Simulation summary

zinc rhodium fluoride ZnRhF5 [No. 15], (110) surface plane, Zn-terminated, with F beneath, from the bulk band edges by DFT-HSE06 → ionization potential 9.17 eV
In2Se3 [P-3m1], (10-12) surface, ending in Se over In, from the bulk band edges by r²SCAN+rVV10 → ionization potential 5.81 eV
baddeleyite-type HfO2, vacancy–W complex (V_{Hf}–W_{Hf}) by DFT-HSE06 (remark: the host may rearrange around W_Hf–v_Hf(+1); W_Hf–v_Hf can rearrange into a lower defect; the host may rearrange around v_Hf(-1)) → binding energy (positive if they attract) (W_Hf(+2) + v_Hf(-1) → W_Hf–v_Hf(+1)) 0.93 eV
Ge1 In2 S4 [No. 62], Mg dopant on an In site (Mg_{In}), Wyckoff position 4c at (0.12, 0.25, 0.64) by DFT-HSE06 → transition level above valence band (+1/-1) 0.21 eV, transition level below conduction band (+1/-1) 1.09 eV